Calculated properties

[HSE06 on r²SCAN+rVV10 geometries] Pca2_1 Hf0.5Zr0.5O2 (011) slab in vacuum (8 cation layers), polar axis c, Hf and Zr in alternate planes, with 1 × (O replaced by N on the positive face and H⁺ added on the negative face) per 37 Å² cell (remark: not checked against measurements; the bare film is only metastable; sensitive to the arrangement of H): Δ(E_vac − E_VBM) relative to the bare film (bulk VBM, mean of the two faces) = -0.01 eV
[HSE06 on r²SCAN+rVV10 geometries] slab model of the monoclinic HfO2 (001) surface (P21/c, free-standing, 2 cation layers), with 2 H2O taken up on each face per 26 Å² cell (remark: not checked against measurements; the bare film is only metastable; sensitive to the arrangement of H): Δ(E_vac − E_VBM) relative to the bare film (bulk VBM, mean of the two faces) = -1.14 eV
[one-shot HSE06 on r²SCAN+rVV10 orbitals and geometries] 10-cation-layer free-standing (110) slab of NaCl-type GaN (Fm-3m), 2×2 cell, with 3 H2O taken up on each face per 50 Å² cell (remark: not checked against measurements; the film's outer layers changed phase; the bare film is only metastable; sensitive to the arrangement of H): Δ(E_vac − E_VBM) relative to the bare film (bulk VBM, mean of the two faces) = -1.46 eV